Simulation summary

NaPmTe2 in No. 166 by r²SCAN+rVV10 → electron density-of-states effective mass 1.2 m_0, CB effective density of states at 300 K 3.2e+19 per cm³, ΔE to next CB 2.13 eV, effective hole mass 0.59 m_0, m*_DOS,h 1.1 m_0, effective density of states in the valence band at 300 K 3e+19 per cm³
Ti2O3F in No. 58 by r²SCAN+U → electron density-of-states effective mass 2.6 m_0, CB effective density of states at 300 K 1.1e+20 per cm³, spacing of the two lowest conduction bands in the spin channel of the CBM 0.00 eV, effective hole mass 1.7 m_0, m*_DOS,h 6.1 m_0, effective density of states in the valence band at 300 K 3.8e+20 per cm³
TlNd(SeO4)2 in No. 12 by r²SCAN → electron density-of-states effective mass 0.89 m_0, CB effective density of states at 300 K 2.1e+19 per cm³, ΔE to next CB 0.95 eV, effective hole mass 2.7 m_0, m*_DOS,h 4.0 m_0, effective density of states in the valence band at 300 K 2e+20 per cm³
CoMnAsO6 in C2/c by r²SCAN+U → electron density-of-states effective mass 11 m_0, CB effective density of states at 300 K 8.7e+20 per cm³, spacing of the two lowest conduction bands in the spin channel of the CBM 0.05 eV, effective hole mass 4.9 m_0, m*_DOS,h 4.9 m_0, effective density of states in the valence band at 300 K 2.7e+20 per cm³
KTbMgBr6 in No. 163 by r²SCAN+rVV10 → electron density-of-states effective mass 2.3 m_0, CB effective density of states at 300 K 8.9e+19 per cm³, ΔE to next CB 0.00 eV, effective hole mass 4.4 m_0, m*_DOS,h 10 m_0, effective density of states in the valence band at 300 K 7.9e+20 per cm³
C13H17Cl2NO in No. 4 by r²SCAN+rVV10 → electron density-of-states effective mass 12 m_0, CB effective density of states at 300 K 9.9e+20 per cm³, ΔE to next CB 0.00 eV, effective hole mass 11 m_0, m*_DOS,h 13 m_0, effective density of states in the valence band at 300 K 1.1e+21 per cm³
NaMn(CO3)2 in No. 2 by r²SCAN+U → electron density-of-states effective mass 19 m_0, CB effective density of states at 300 K 2.1e+21 per cm³, spacing of the two lowest conduction bands in the spin channel of the CBM 2.06 eV, effective hole mass 24 m_0, m*_DOS,h 21 m_0, effective density of states in the valence band at 300 K 2.4e+21 per cm³
C7H6ClN5Zn in No. 9 by r²SCAN+rVV10 → electron density-of-states effective mass 5.9 m_0, CB effective density of states at 300 K 3.6e+20 per cm³, ΔE to next CB 0.25 eV, effective hole mass 2.2 m_0, m*_DOS,h 4.2 m_0, effective density of states in the valence band at 300 K 2.2e+20 per cm³
Tl3PaF8 in No. 221 by r²SCAN → electron density-of-states effective mass 5.6 m_0, CB effective density of states at 300 K 3.3e+20 per cm³, ΔE to next CB 0.00 eV, effective hole mass 3.2 m_0, m*_DOS,h 7.0 m_0, effective density of states in the valence band at 300 K 4.7e+20 per cm³
NaSrAmWO6 in Cm by r²SCAN → electron density-of-states effective mass 9.0 m_0, CB effective density of states at 300 K 6.7e+20 per cm³, spacing of the two lowest conduction bands in the spin channel of the CBM 1.57 eV, ΔE from CBM to opposite-spin CBM 1.62 eV, effective hole mass 7.6 m_0, m*_DOS,h 6.5 m_0
Cs2AgNp3S8 in P1 by r²SCAN+rVV10 → electron density-of-states effective mass 5.4 m_0, CB effective density of states at 300 K 3.2e+20 per cm³, spacing of the two lowest conduction bands in the spin channel of the CBM 0.06 eV, ΔE from CBM to opposite-spin CBM 1.02 eV, effective hole mass 1.7 m_0, m*_DOS,h 1.8 m_0
SrP2 in P21/c by r²SCAN → electron density-of-states effective mass 0.65 m_0, CB effective density of states at 300 K 1.3e+19 per cm³, ΔE to next CB 0.19 eV, effective hole mass 0.89 m_0, m*_DOS,h 1.4 m_0, effective density of states in the valence band at 300 K 4.3e+19 per cm³
Ac2GeMoO8 in No. 82 by r²SCAN → electron density-of-states effective mass 9.8 m_0, CB effective density of states at 300 K 7.7e+20 per cm³, ΔE to next CB 0.08 eV, effective hole mass 7.6 m_0, m*_DOS,h 17 m_0, effective density of states in the valence band at 300 K 1.8e+21 per cm³
BeSO4 in I-4 by r²SCAN → electron density-of-states effective mass 0.59 m_0, CB effective density of states at 300 K 1.2e+19 per cm³, ΔE to next CB 1.21 eV, effective hole mass 9.3 m_0, m*_DOS,h 21 m_0, effective density of states in the valence band at 300 K 2.4e+21 per cm³
Rb3CeTb3Se8 in No. 166 by r²SCAN+rVV10 → electron density-of-states effective mass 29 m_0, CB effective density of states at 300 K 3.9e+21 per cm³, ΔE to next CB 0.17 eV, effective hole mass 1.1 m_0, m*_DOS,h 2.3 m_0, effective density of states in the valence band at 300 K 8.5e+19 per cm³
Li2Mg5H12 in No. 12 by r²SCAN → electron density-of-states effective mass 0.62 m_0, CB effective density of states at 300 K 1.2e+19 per cm³, ΔE to next CB 0.51 eV, effective hole mass 1.1 m_0, m*_DOS,h 3.2 m_0, effective density of states in the valence band at 300 K 1.4e+20 per cm³